DFT results

[LAK on r²SCAN geometries] amorphous InGaZnO4, Zn atom (bonded to 4 O; 3.77 Å from the defect) at an O vacancy with one H 2.7 Å away (charge -1; as H on metal; the missing O was bonded to 1 In and 2 Zn; the metals nearest to the vacant site are Zn at 1.2 Å, Zn at 1.8 Å, In at 2.3 Å, Ga at 2.9 Å and Ga at 2.9 Å) (remark: such values missed their lab check; a learned potential made the glass; metals trap two of the electrons, and in HSE06 such forms are almost never as stable as charge +1; the sign means little, as η is near 1): ⁶⁷Zn quadrupole coupling C_Q (eQV_zz/h) = -25.1 MHz
[HSE06 on r²SCAN geometries] amorphous indium gallium zinc oxide with an atomic ratio of In:Ga:Zn = 3:2:1, Zn atom (bonded to 4 O; 3.75 Å from the defect) at an O vacancy (charge 0; the missing O was bonded to 1 In, 1 Ga and 1 Zn; nearest metals Zn at 1.6 Å, Ga at 1.6 Å, In at 2.2 Å, Ga at 3.2 Å and Ga at 3.7 Å) (remark: such values missed their lab check; a learned potential made the glass): ⁶⁷Zn quadrupole coupling C_Q (eQV_zz/h) = -18.7 MHz
[r2SCAN] amorphous indium zinc oxide with an atomic In:Zn ratio of 1:5, Zn atom (bonded to 4 O; 3.20 Å from the defect) at interstitial H (charge -1; as H on metal; nearest metals In at 1.8 Å, Zn at 1.8 Å, Zn at 2.8 Å, Zn at 2.9 Å and Zn at 3.0 Å) (remark: such values missed their lab check; a learned potential made the glass; usually not the lowest form at this charge): ⁶⁷Zn quadrupole coupling C_Q (eQV_zz/h) = -11.3 MHz, ηQ = 0.31
[r2SCAN] amorphous indium gallium zinc oxide with an atomic ratio of In:Ga:Zn = 1:4:1, Zn atom (bonded to 5 O at 1.90 to 2.33 Å), defect-free quenched configuration #8 (remark: such values missed their lab check; a learned potential made the glass): ⁶⁷Zn quadrupole coupling C_Q (eQV_zz/h) = 39.9 MHz, ηQ = 0.65
[r2SCAN] amorphous gallium zinc oxide with an atomic Ga:Zn ratio of 1:5, Zn atom (bonded to 4 O; 3.55 Å from the defect) at an O vacancy holding one H (charge +1; as H on metal; the missing O was bonded to 4 Zn; nearest metals Zn at 1.6 Å, Zn at 2.0 Å, Zn at 2.1 Å, Zn at 2.9 Å and Zn at 3.5 Å) (remark: such values missed their lab check; a learned potential made the glass): ⁶⁷Zn quadrupole coupling C_Q (eQV_zz/h) = -10.8 MHz, ηQ = 0.87
[HSE06 on r²SCAN geometries] amorphous indium zinc oxide with an atomic In:Zn ratio of 1:2, Zn atom (bonded to 4 O at 1.94 to 2.02 Å), defect-free quenched configuration #7 (remark: such values missed their lab check; a learned potential made the glass): ⁶⁷Zn quadrupole coupling C_Q (eQV_zz/h) = 24.5 MHz
[r2SCAN] amorphous indium zinc oxide with an atomic In:Zn ratio of 1:1, Zn atom (bonded to 4 O; 3.10 Å from the defect) at interstitial H (charge +1; as a hydroxyl; nearest metals In at 2.6 Å, In at 2.6 Å, In at 2.8 Å, Zn at 2.9 Å and Zn at 3.1 Å) (remark: such values missed their lab check; a learned potential made the glass): ⁶⁷Zn quadrupole coupling C_Q (eQV_zz/h) = -28.1 MHz, ηQ = 0.56
[LAK on r²SCAN geometries] amorphous In-Ga-Zn oxide (In:Ga:Zn = 2:3:1), Zn atom (bonded to 4 O; 3.27 Å from the defect) at an O vacancy (charge 0; the missing O was bonded to 3 In; nearest metals In at 1.4 Å, In at 2.1 Å, In at 2.2 Å, Ga at 3.1 Å and Zn at 3.3 Å) (remark: such values missed their lab check; a learned potential made the glass): ⁶⁷Zn quadrupole coupling C_Q (eQV_zz/h) = 26.6 MHz
[HSE06 on r²SCAN geometries] amorphous indium gallium zinc oxide with an atomic ratio of In:Ga:Zn = 1:3:6, Zn atom (bonded to 4 O; 1.99 Å from the defect) at an O vacancy (charge 0; the missing O was bonded to 1 Ga and 3 Zn; nearest metals Zn at 1.5 Å, Ga at 1.6 Å, Zn at 2.0 Å, Zn at 2.7 Å and Zn at 3.5 Å) (remark: such values missed their lab check; a learned potential made the glass): ⁶⁷Zn quadrupole coupling C_Q (eQV_zz/h) = -11.2 MHz
[r2SCAN] amorphous gallium zinc oxide with an atomic Ga:Zn ratio of 1:2, Zn atom (bonded to 4 O; 3.91 Å from the defect) at an O vacancy holding two H (charge +2; as one H on metal and a hydroxyl; the missing O was bonded to 1 Ga and 3 Zn; nearest metals Zn at 1.7 Å, Zn at 2.0 Å, Zn at 2.9 Å, Ga at 3.0 Å and Zn at 3.1 Å) (remark: such values missed their lab check; a learned potential made the glass; includes a lasting rearrangement of the glass): ⁶⁷Zn quadrupole coupling C_Q (eQV_zz/h) = 17.1 MHz, ηQ = 0.48
[HSE06 on r²SCAN geometries] amorphous In-Ga-Zn oxide (In:Ga:Zn = 5:1:3), Zn atom (bonded to 4 O; 2.43 Å from the defect) at an O vacancy (charge +2; the missing O was bonded to 2 In and 2 Zn; nearest metals In at 2.1 Å, Zn at 2.4 Å, In at 2.6 Å, Zn at 2.8 Å and Zn at 2.8 Å) (remark: such values missed their lab check; a learned potential made the glass; includes a lasting rearrangement of the glass): ⁶⁷Zn quadrupole coupling C_Q (eQV_zz/h) = 30.1 MHz
[HSE06 on r²SCAN geometries] amorphous indium zinc oxide with an atomic In:Zn ratio of 1:3, Zn atom (bonded to 4 O; 3.05 Å from the defect) at interstitial H (charge -1; as H on metal; nearest metals Zn at 1.6 Å, In at 1.9 Å, Zn at 2.7 Å, Zn at 3.0 Å and Zn at 3.1 Å) (remark: such values missed their lab check; a learned potential made the glass; usually not the lowest form at this charge): ⁶⁷Zn quadrupole coupling C_Q (eQV_zz/h) = 25.3 MHz
[LAK on r²SCAN geometries] amorphous In-Ga-Zn oxide (In:Ga:Zn = 1:1:4), Zn atom (bonded to 5 O and 1 H; to 5 O without the defect; 1.78 Å from the defect) at interstitial H (charge -1; as H on metal; nearest metals Zn at 1.6 Å, Zn at 1.8 Å, Zn at 2.7 Å, Zn at 3.0 Å and Ga at 3.1 Å) (remark: such values missed their lab check; a learned potential made the glass; usually not the lowest form at this charge): ⁶⁷Zn quadrupole coupling C_Q (eQV_zz/h) = 21.8 MHz
[r2SCAN] amorphous indium gallium zinc oxide with an atomic ratio of In:Ga:Zn = 1:2:1, Zn atom (bonded to 4 O; to 5 O without the defect; 3.66 Å from the defect) at an O vacancy holding one H (charge -1; as H on metal; the missing O was bonded to 1 In and 2 Ga; nearest metals Ga at 1.9 Å, Ga at 1.9 Å, Zn at 3.0 Å, Ga at 3.1 Å and Ga at 3.2 Å) (remark: such values missed their lab check; a learned potential made the glass; it may ionize in a larger cell; metals trap two of the electrons, and in HSE06 such forms are almost never as stable as charge +1; includes a lasting rearrangement of the glass): ⁶⁷Zn quadrupole coupling C_Q (eQV_zz/h) = -19.3 MHz, ηQ = 0.51
[HSE06 on r²SCAN geometries] amorphous indium gallium zinc oxide with an atomic ratio of In:Ga:Zn = 3:1:1, Zn atom (bonded to 3 O; to 4 O without the defect; 1.99 Å from the defect) at an O vacancy with one H 3.9 Å away (charge -1; as H on metal; the missing O was bonded to 2 In and 1 Zn; the metals nearest to the vacant site are Ga at 1.1 Å, Zn at 1.8 Å, Zn at 2.0 Å, In at 3.3 Å and Zn at 3.4 Å) (remark: such values missed their lab check; a learned potential made the glass; it may ionize in a larger cell; metals trap two of the electrons, and in HSE06 such forms are almost never as stable as charge +1): ⁶⁷Zn quadrupole coupling C_Q (eQV_zz/h) = 36.8 MHz
[HSE06 on r²SCAN geometries] amorphous indium gallium zinc oxide with an atomic ratio of In:Ga:Zn = 5:1:6, Zn atom (bonded to 4 O at 1.96 to 2.05 Å), defect-free quenched configuration #7 (remark: such values missed their lab check; a learned potential made the glass): ⁶⁷Zn quadrupole coupling C_Q (eQV_zz/h) = 23.6 MHz
[LAK on r²SCAN geometries] amorphous gallium zinc oxide with an atomic Ga:Zn ratio of 2:1, Zn atom (bonded to 4 O; 2.59 Å from the defect) at interstitial H (charge -1; as a hydroxyl; nearest metals Ga at 2.4 Å, Zn at 2.5 Å, Zn at 2.6 Å, Zn at 2.6 Å and Ga at 2.7 Å) (remark: such values missed their lab check; a learned potential made the glass; metals trap two of the electrons; includes a lasting rearrangement of the glass): ⁶⁷Zn quadrupole coupling C_Q (eQV_zz/h) = -15.8 MHz
[LAK on r²SCAN geometries] amorphous indium gallium zinc oxide with an atomic ratio of In:Ga:Zn = 1:1:2, Zn atom (bonded to 4 O; 3.67 Å from the defect) at interstitial H (charge -1; as H on metal; nearest metals Ga at 1.7 Å, Zn at 2.2 Å, In at 2.2 Å, Zn at 2.8 Å and In at 3.1 Å) (remark: such values missed their lab check; a learned potential made the glass; usually not the lowest form at this charge): ⁶⁷Zn quadrupole coupling C_Q (eQV_zz/h) = 16.9 MHz
[LAK on r²SCAN geometries] amorphous indium gallium zinc oxide with an atomic ratio of In:Ga:Zn = 2:1:3, Zn atom (bonded to 4 O; 3.21 Å from the defect) at an O vacancy holding one H (charge -1; as H on metal; the missing O was bonded to 2 In, 1 Ga and 1 Zn; nearest metals In at 1.8 Å, In at 2.2 Å, Ga at 2.4 Å, Zn at 2.8 Å and Zn at 3.4 Å) (remark: such values missed their lab check; a learned potential made the glass; it may ionize in a larger cell; metals trap two of the electrons, and in HSE06 such forms are almost never as stable as charge +1; includes a lasting rearrangement of the glass): ⁶⁷Zn quadrupole coupling C_Q (eQV_zz/h) = 25.0 MHz
[r2SCAN] amorphous indium gallium zinc oxide with an atomic ratio of In:Ga:Zn = 3:1:2, Zn atom (bonded to 4 O; 3.82 Å from the defect) at an O vacancy with one H 2.8 Å away (charge -1; as H on metal; the missing O was bonded to 1 In, 1 Ga and 2 Zn; the metals nearest to the vacant site are Ga at 1.5 Å, In at 1.8 Å, Zn at 2.7 Å, Zn at 2.9 Å and Zn at 3.0 Å) (remark: such values missed their lab check; a learned potential made the glass; it may ionize in a larger cell; metals trap two of the electrons, and in HSE06 such forms are almost never as stable as charge +1): ⁶⁷Zn quadrupole coupling C_Q (eQV_zz/h) = 23.3 MHz, ηQ = 0.69
[r2SCAN] amorphous gallium zinc oxide with an atomic Ga:Zn ratio of 1:1, Zn atom (bonded to 5 O at 1.93 to 2.29 Å), defect-free quenched configuration #5 (remark: such values missed their lab check; a learned potential made the glass; the sign means little, as η is near 1): ⁶⁷Zn quadrupole coupling C_Q (eQV_zz/h) = -21.5 MHz, ηQ = 0.94
[LAK on r²SCAN geometries] amorphous indium gallium zinc oxide with an atomic ratio of In:Ga:Zn = 2:1:2, Zn atom (bonded to 4 O; 3.74 Å from the defect) at an O vacancy with one H 2.2 Å away (charge -1; as H on metal; the missing O was bonded to 3 In and 1 Ga; the metals nearest to the vacant site are Ga at 1.6 Å, In at 2.2 Å, In at 2.5 Å, In at 2.5 Å and Ga at 3.4 Å) (remark: such values missed their lab check; a learned potential made the glass; it may ionize in a larger cell; metals trap two of the electrons, and in HSE06 such forms are almost never as stable as charge +1): ⁶⁷Zn quadrupole coupling C_Q (eQV_zz/h) = 16.6 MHz